[DFT-PBEsol] ScAl3O6 in R3, no. 146, -0.5% biaxial strain in the (0001) plane: mean electron mass = 2.45 m_e
[DFT-PBEsol] tetragonal PbTiO3 in P4mm, no. 99 (remark: doubtful): mean electron mass = 0.80 m_e
[DFT-PBEsol] WMoO6 in Pmm2, no. 25, +0.75% uniaxial strain along [001] (remark: doubtful: the gap is so narrow that the bands may be inverted): mean electron mass = 0.22 m_e
[DFT-PBE] AlCl3, sheet, -1% biaxial strain in its plane (remark: doubtful): mean electron mass = 1.57 m_e
[DFT (LDA)] In3V3N8 in Pm, no. 6: mean electron mass = 1.32 m_e
[DFT-r2SCAN] Y2CdP2Br2 in R3m: mean electron mass = 0.26 m_e
[DFT-r2SCAN] SnSi5 in P21/m, no. 11, +1% biaxial strain in the (001) plane: mean electron mass = 0.30 m_e
[DFT-PBEsol] LaSbAl2O6 in R3, no. 146: mean electron mass = 0.43 m_e
[PBE+D3(BJ)] Zn2As2O7 in C2/m, no. 12: mean electron mass = 0.27 m_e
[DFT-PBE] perovskite KZnF3 in Pm-3m: mean electron mass = 0.44 m_e
[r²SCAN+rVV10] orthorhombic SnS in Pnma, no. 62: mean electron mass = 0.27 m_e; vs experiment: electron mass = 0.45 m_e (density-of-states, approximate)
[GLLB-SC] wurtzite GaP in P63mc, +0.8% biaxial strain in the (10-10) plane: mean electron mass = 0.19 m_e; vs experiment: GaP (F-43m): electron mass = 0.25 m_e (n-type, cyclotron mass, B along [100], pulsed-field cyclotron resonance)
[DFT-PBEsol] TiSiO4 in P-3m1, no. 164: mean electron mass = 1.24 m_e
[RPBE] rhombohedral BiAlO3 in R3c, -1% biaxial strain in the (0001) plane: mean electron mass = 0.40 m_e
[DFT-PBEsol] SiGe in Cm, no. 8, +1.2% biaxial strain in the (001) plane (remark: doubtful: the gap is so narrow that the bands may be inverted): mean electron mass = 0.27 m_e
[DFT-PBEsol] SnSi2C3 in I-4m2, +2.4% biaxial strain in the (001) plane: mean electron mass = 0.29 m_e
[DFT-PBEsol] PbCaZr2O6 in P4/mmm, no. 123 (remark: doubtful): mean electron mass = 0.69 m_e
[DFT (LDA)] Rb2CsScF6 in I4/m, no. 87, -2.4% biaxial strain in the (110) plane: mean electron mass = 0.49 m_e
[GFN1-xTB (tight binding)] B2NP in P-6m2, no. 187 (remark: doubtful: it relaxed to a cell whose proportions differ from the given one's by over 8%): mean electron mass = 0.20 m_e
[DFT-PBE] Pb3ZrTi2O9 in P4mm, no. 99, +1% biaxial strain in the (001) plane: mean electron mass = 0.82 m_e
[DFT-PBE] Ga2Al3P3As2 in R3m, no. 160, -1.5% biaxial strain in the (0001) plane: mean electron mass = 0.36 m_e
[DFT-PBE] Sr2HfSnO6 in C2/m, no. 12, at 8 GPa (remark: doubtful): mean electron mass = 0.41 m_e
[DFT-PBE] Sb4Se5S, nanosheet, +1.6% uniaxial strain in its plane, at right angles to a shortest lattice vector: mean electron mass = 0.22 m_e
[DFT-PBE] Ge2BiSb3Te8, nanosheet (remark: doubtful: the gap is so narrow that the bands may be inverted): mean electron mass = 0.09 m_e
[LAK] Ba3HfZr2O9 in Cmmm: mean electron mass = 0.53 m_e
[DFT-PBEsol] Cd6S5Se in P3m1, no. 156: mean electron mass = 0.10 m_e
[DFT-PBE] Ba2SnTiO6 in Amm2: mean electron mass = 0.43 m_e
[DFT-PBEsol] GeSi7C8 in P3m1, no. 156, +2% uniaxial strain along [0001], other dimensions held: mean electron mass = 0.36 m_e
[revPBE] Sc2In2GaN5 in R3m, no. 160: mean electron mass = 0.38 m_e
[revPBE+D3(BJ)] In2GaAlS6 in P-6m2, at 2 GPa: mean electron mass = 0.12 m_e
[WC] LaYSc2O6 in P3m1, no. 156: mean electron mass = 1.48 m_e
[WC] cubic ZrO2, at 10 GPa: mean electron mass = 0.79 m_e